## orthorhombic GeO$_4$W in Pnna, #52
CHGNet 0.3.0 (machine-learned potential) results
volume per atom: 13.8 Å3/atom

## Mg2SnCdTe4 in C2/m
PET-MAD-S 1.6 (machine-learned potential) results
E$_{form}$: -0.65 eV per atom

## Ca2VO4 in I4/mmm
PET-OMat-S (machine-learned potential) results
volume per atom: 12.6 Å3/atom

## rhombohedral MgNi$_2$Ru$_6$Sc$_3$ in R3m, #160, using the YSc$_3$Ru$_6$Ni$_2$ cell parameters
r²SCAN results
density of states within about 0.4 eV of the Fermi energy: 0.826 states/eV per atom

## Ti2WRu3Si3 in Amm2
PET-OMat-S (machine-learned potential) results
E$_{form}$: -0.64 eV per atom

## orthorhombic As$_2$LiPdSr$_2$ in Pmma, #51
MACE-MPA-0 (machine-learned potential) results
Voigt–Reuss–Hill shear modulus: 27.40 GPa
E$_{VRH}$: 69.67 GPa
maximum phonon frequency at Γ (simulation cell): 394.9 cm^-1
energy per atom referenced to the Amm2 atomic arrangement: 39.97 meV per atom
Poisson's ratio from the Hill-averaged bulk and shear moduli: 0.271
polycrystalline longitudinal sound velocity: 4.122 km/s

## rhombohedral CSbSc$_6$ in R$\bar{3}$, #148
PBEsol results
density of states within about 0.2 eV of the Fermi energy: 1.185 states/eV per atom

## trigonal Al$_4$AsNP$_2$ in P3m1, #156
SG4 results
volume per atom: 18.1 Å3/atom